Computed values

At the r2SCAN+rVV10 level, a-Ge30As6Te64 (remark: a learned potential made the glass; this method failed its lab check; its conductivities tend to be low) shows a diffuson thermal conductivity (Allen-Feldman) at 300 K of 0.134 W/m-K and an α(300 K) of 0.112 mm²/s. According to r2SCAN+rVV10, a-Si24.5Al15.7O34.7N25.1 (remark: a learned potential made the glass; this method failed its lab check; its conductivities tend to be low) has a diffuson thermal conductivity (Allen-Feldman) at 300 K of 1.22 W/m-K and an α(300 K) of 0.578 mm²/s. At the r2SCAN+rVV10 level, amorphous 55Al2O3-23.3SiO2-21.7CaO (mol%) (remark: a learned potential made the glass; this method failed its lab check; its conductivities tend to be low) shows a diffuson thermal conductivity (Allen-Feldman) at 300 K of 1.18 W/m-K and an α(300 K) of 0.525 mm²/s. At the r2SCAN+rVV10 level, amorphous Ga28Te66Se6 (remark: a learned potential made the glass; this method failed its lab check; its conductivities tend to be low) shows a diffuson thermal conductivity (Allen-Feldman) at 300 K of 0.132 W/m-K and an α(300 K) of 0.110 mm²/s. According to r2SCAN+rVV10, amorphous 71.7TiO2-21.4ZrO2-7Ta2O5 (mol%) (remark: a learned potential made the glass; this method failed its lab check; its conductivities tend to be low) has a diffuson thermal conductivity (Allen-Feldman) at 300 K of 1.04 W/m-K and an α(300 K) of 0.405 mm²/s. According to r2SCAN+rVV10, a-B46C15N10H29 (mass density 2.484 g cm⁻³) (remark: a learned potential made the glass; the glass is under strong stress; this method failed its lab check; its conductivities tend to be low) has a diffuson thermal conductivity (Allen-Feldman) at 300 K of 1.59 W/m-K and an α(300 K) of 0.639 mm²/s. At the r2SCAN+rVV10 level, amorphous Y37Si33Al30 oxynitride with 15% N (remark: a learned potential made the glass; this method failed its lab check; its conductivities tend to be low) shows a diffuson thermal conductivity (Allen-Feldman) at 300 K of 0.899 W/m-K and an α(300 K) of 0.407 mm²/s. According to r2SCAN+rVV10, a-Ge28Sb27Te39Se6 (remark: a learned potential made the glass; this method failed its lab check; its conductivities tend to be low) has a diffuson thermal conductivity (Allen-Feldman) at 300 K of 0.165 W/m-K and an α(300 K) of 0.130 mm²/s. According to r2SCAN+rVV10, amorphous 95ZrO2-5SrO (mol%) (remark: a learned potential made the glass; this method failed its lab check; its conductivities tend to be low) has a diffuson thermal conductivity (Allen-Feldman) at 300 K of 1.03 W/m-K and an α(300 K) of 0.409 mm²/s. At the r2SCAN+rVV10 level, amorphous Si86Ca14 oxynitride with 25% N (remark: a learned potential made the glass; this method failed its lab check; its conductivities tend to be low) shows a diffuson thermal conductivity (Allen-Feldman) at 300 K of 0.910 W/m-K and an α(300 K) of 0.498 mm²/s. At the r2SCAN+rVV10 level, a-Si64N36 (mass density 2.362 g cm⁻³) (remark: a learned potential made the glass; this method failed its lab check; its conductivities tend to be low) shows a diffuson thermal conductivity (Allen-Feldman) at 300 K of 0.834 W/m-K and an α(300 K) of 0.487 mm²/s. According to r2SCAN+rVV10, amorphous Hf60Si21Al19 oxide (remark: a learned potential made the glass; this method failed its lab check; its conductivities tend to be low) has a diffuson thermal conductivity (Allen-Feldman) at 300 K of 0.726 W/m-K and an α(300 K) of 0.310 mm²/s.